First-principles data

CoTe2 (Pbca), double counting: fixed, bands: r2scan, kelvin: 600 | r2SCAN+DMFT at 600 K with a fixed double counting | spectral weight on magnetic ions normalised to the total at the poorer edge of the DMFT energy gap, assigned 0 if there is no gap or a broad band sets it: 0.00 %